Simulation summary

3C-carborundum (F-43m), Ag_Si, 3C polytype, charge +1, spin 1, about C3v symmetry, nucleus: Si with 4 C at 1.88 to 1.89 Å, 1.88 Å from the atom with the most spin, mean of 3 alike by hybrid DFT (HSE06) (remark: the isotropic part lacks core polarization) => Si-29 contact hyperfine constant 10.1 MHz, A_dip(²⁹Si) (A∥ = A_iso + 2A_dip) 0.15 MHz
diamond cubic elemental silicon, Au_Si–S_Si center, charge 0, spin 1/2, about Cs symmetry, nucleus: Si with 4 Si at 2.35 to 2.36 Å, 5.86 Å from the atom with the most spin, mean of 2 alike by PBEsol on HSE06 geometries (remark: the isotropic part lacks core polarization) => Si-29 contact hyperfine constant -7.39 MHz, A_dip(²⁹Si) (A∥ = A_iso + 2A_dip) -1.96 MHz